{"formula": "gaseous SbCl", "case": "name: antimony monochloride", "xc": "binary-encounter-Bethe (BEB) theory on G0W0 levels//ωB97X-D3(BJ)", "remark": "this method missed its lab check", "peak value of the total electron ionisation cross-section Q_ion [Å²]": 8.63}
{"formula": "α-cristobalite SiO₂(101) with a single-silanol density of 4.9 nm⁻²", "case": "band of the bend of OH bonded to Hf and O (mixed with the torsion of OH bonded to Si; bend of OH bonded to Hf and Si; the lower in wavenumber of 2 such; 2 modes per cell) at the reacting site after the step O-HfCl3* + H2O2 → O-HfCl2(OOH)* + HCl (earlier: HfCl4 binds at O-H and loses Cl as HCl), in-plane cell area of 1.6 nm²", "xc": "HSE06-D3(BJ)", "remark": "not checked against measurements; the product may have lower forms; less sure, as it couples to atoms that were held", "integrated IR absorption intensity per cell, polarised along the surface normal [km/mol]": 8.1}